First-principles data

crystal	symmetry	functional	result
Ba2Se3Sn2Te3	Cm	GGA-PBEsol	D(E) averaged from about 0.2 eV below to about 0.2 eV above E_F 0.177 states/eV per atom
Au3Co3Ru2	P4mm	RPBE	D(E) averaged from about 0.2 eV below to about 0.2 eV above E_F 1.081 states/eV per atom; spin polarisation in the vicinity of the Fermi level -34.24 %; maximum site-projected spin moment 1.896 Bohr magnetons